Formula; System; Theory; Remark; Log10 of the rate constant of crossing the barrier in s⁻¹ (from the adsorbed state, 25 °C); Log10 of the rate constant of crossing the barrier in s⁻¹ (from the adsorbed state, 250 °C); Log10 of the rate constant of crossing the barrier in s⁻¹ (from the adsorbed state, 600 °C)
α-quartz SiO2(10-10) surface with 7.6 vicinal Si-OH groups per nm²; "etch step (*O)2SiF2 + HF(g) + NH3(g) → (*O)SiF3 + *OH + NH3(g) (HF breaking the Si-O back bond, with NH3 as the proton's relay; once the site has reacted with 1 HF), A_cell = 1.31 nm²"; transition-state theory on HSE06-D3(BJ)//r²SCAN+rVV10 with a CCSD(T) cluster correction; "r2SCAN+rVV10 missed its lab check on barriers; a lower path may exist; a proton is already shared or passed in the adsorbed state; the products lie above the transition state"; -4.5; 3.1; 7.2